DFT-r2SCAN predicts that Cu_{Ag} in GaAgSeTe (I2_12_12_1) (with 25% copper) has a computed maximum gap around the Fermi energy of 0.659 eV and a computed E_LUMO − E_HOMO of 0.659 eV.